1. CdZn5S6 (space group P3m1): GLLB-SC hole effective mass (harmonic mean over directions) 0.655 m_e
2. Cd2SiGeO6 (space group R-3): PBEsol hole effective mass (harmonic mean over directions) 1.867 m_e
3. MgY2Te4 (space group P-6m2): r2SCAN hole effective mass (harmonic mean over directions) 0.743 m_e
4. Rb2CsScF6 (space group I4/m), +1.2% biaxial strain in the (110) plane: PBEsol (remark: doubtful) hole effective mass (harmonic mean over directions) 3.467 m_e
5. BaCl2 (space group Pnma): LDA (remark: doubtful) hole effective mass (harmonic mean over directions) 1.070 m_e
6. Zr3Ge3N8 (space group Imm2): PBEsol (remark: doubtful) hole effective mass (harmonic mean over directions) 2.646 m_e
7. SnMgO2 (space group P21/m): PW91 hole effective mass (harmonic mean over directions) 1.189 m_e
8. NaBiZr2O6 (space group Fm-3m): SCAN (remark: doubtful) hole effective mass (harmonic mean over directions) 1.740 m_e
9. Ba3Ga3Si2TaO14 (space group P321): LDA hole effective mass (harmonic mean over directions) 2.961 m_e
10. TlGaSe2 (space group I222): PBE (remark: doubtful: the gap is so narrow that the bands may be inverted) hole effective mass (harmonic mean over directions) 0.533 m_e
11. CdPbZr2S6 (space group Pmm2): r2SCAN hole effective mass (harmonic mean over directions) 0.828 m_e
12. Cs3RbLi2In2I12 (space group R3m): r2SCAN hole effective mass (harmonic mean over directions) 0.963 m_e
13. TiSiO4 (space group C222_1), on the lattice of GeSiO4: PBE hole effective mass (harmonic mean over directions) 2.801 m_e
14. InGaAl2Sb4 (space group Cm): LDA hole effective mass (harmonic mean over directions) 0.108 m_e, arithmetic mean of the Voigt and Reuss shear moduli 29.84 GPa, Young's modulus (Voigt–Reuss–Hill average) 75.48 GPa, Poisson's ratio (Voigt–Reuss–Hill average) 0.265, HV (empirical estimate) 4.505 GPa
15. Ti3Se2O4 (space group C2): WC hole effective mass (harmonic mean over directions) 1.520 m_e
16. InGaAlN3 (space group Cm): PBEsol (remark: doubtful) hole effective mass (harmonic mean over directions) 0.388 m_e
17. Ga4Al4P7As (space group P3m1), -0.5% uniaxial strain along [0001]: GLLB-SC hole effective mass (harmonic mean over directions) 0.316 m_e
18. InAlO3 (space group R3m): PBEsol (remark: doubtful) hole effective mass (harmonic mean over directions) 1.486 m_e
19. In8TeS3Se4 (space group P3m1): r2SCAN+D3(BJ) hole effective mass (harmonic mean over directions) 0.333 m_e
20. LaTa3O9 (space group C2/m), -1% uniaxial strain along [010]: r2SCAN (remark: doubtful) hole effective mass (harmonic mean over directions) 1.640 m_e
21. AlPO4 (space group I-4), +1.2% uniaxial strain along [110]: revPBE hole effective mass (harmonic mean over directions) 3.648 m_e
22. YTaO4 (space group Cmmm): r2SCAN hole effective mass (harmonic mean over directions) 2.314 m_e
23. Sn4S5Se3 (space group P3m1): PBE+D3(BJ) hole effective mass (harmonic mean over directions) 0.583 m_e
24. HfZr3S8 (space group I-42m), at 1 GPa: PBEsol hole effective mass (harmonic mean over directions) 0.394 m_e
25. calomel (HgCl), +2% biaxial strain in the (100) plane, other dimensions held: LDA (remark: doubtful) hole effective mass (harmonic mean over directions) 0.756 m_e
26. TlAsF6 (space group R-3): LDA hole effective mass (harmonic mean over directions) 3.785 m_e
27. CsKBr2 (space group P-3m1): PBE hole effective mass (harmonic mean over directions) 1.613 m_e
28. In2GaAlS5O (space group Cm): r2SCAN hole effective mass (harmonic mean over directions) 1.217 m_e
29. Zr2Sn2S7Se (space group P3m1): PBE hole effective mass (harmonic mean over directions) 0.276 m_e
30. Y6ScInN8 (space group C2/m), -1% biaxial strain in the (001) plane: PBEsol hole effective mass (harmonic mean over directions) 0.504 m_e, E(ε) − E(0) 3.424 meV per atom, average in-plane stress (tensile positive) -3.923 GPa
31. Cu2WS4, sheet, +4% uniaxial strain in its plane, at right angles to a shortest lattice vector: PW91+U hole effective mass (harmonic mean over directions) 0.622 m_e, E(ε) − E(0) 9.243 meV per atom, uniaxial membrane stress (negative in compression) 1.687 N/m
32. InGa3S4 (space group P3m1): PBE+D3 hole effective mass (harmonic mean over directions) 0.400 m_e